{"compound": "BiOS", "space_group": "Cmce", "system": "(201) surface", "method": "r2SCAN+rVV10", "remark": "perhaps lowered by a distortion", "γ_surf [J/m²]": 0.56}